Compound; Space group; Case; Theory; Remark; Highest zone-center phonon frequency [cm⁻¹]
SrHg2Ge2; I4/mmm, No. 139; keeping the SrHg2In2 lattice; r2SCAN; without LO-TO splitting; 108